With DFT (PBEsol), we obtain for Co4 Hf5 Mn1 (P4/mmm, tetragonal) a DOS within ~0.2 eV of E_F of 0.773 states/eV per atom, a near-E_F spin polarization of -5.84 % and a largest single-site spin moment (m_max) of 0.817 Bohr magnetons. Calculations on Cr4 Ta1 W4 (I4/mmm, tetragonal) with r2SCAN-L yield a DOS within ~0.2 eV of E_F of 0.538 states/eV per atom.